Calculated properties

[HSE06] LiCaAlF6 in P31c: ΔHf = -3.7 eV per atom
[r2SCAN] Ta3WC2 in P3m1: ΔHf = -0.5 eV per atom